At the DFT-HSE06 level, the (10-11) surface plane of rhombohedral Y₂Se₃ (space group R-3c, no. 167) (8.8 Å thick film) shows an electron affinity of 4.20 eV.

According to rVV10, tetragonal CrOF₃ (space group P4₁, no. 76) has a largest spin moment on one atom of 0.972 μB.

According to DFT-PBEsol, monoclinic Ti₂K₂O₅ (space group C2/m, no. 12) has a volume of 15.4 Å³ per atom.

According to DFT-HSE06, the (100) surface plane of tetragonal ZnNa₂SiSe₄ (space group I-4, no. 82) (16.6 Å thick film) has an electron affinity of 3.16 eV.

At the r²SCAN+rVV10 level, the (100) surface plane of tetragonal Ni₃PtFe₃ (space group I4mm, no. 107) (6.4 Å thick film) shows a magnetic moment of 1.72 μB per atom.

According to DFT-r2SCAN, the (11-20) surface of HfTiV2N4 (space group R3m) (7.5 Å film) has a work function of 3.33 eV.

According to MACE-MPA-0 (machine-learned potential), tetragonal CuAgHf₂ (space group P4mm, no. 99) has a bulk modulus of 127 GPa.

According to LAK, As substituting for S in pyrite-type RuS2 (space group Pa-3) (1 in 16) (remark: doubtful: it includes the strain energy of another functional's geometry) has a substitution energy of 1.41 eV.